First-principles data

K2Na3H5 (C2/m) was studied in DFT-PBEsol, where its static k value equals 8.9.
Al3PAs2 (P3m1) (+2% uniaxial strain parallel to [1-100]) was studied in DFT-PBEsol, where its mean atomic volume equals 22.3 Å^3/atom.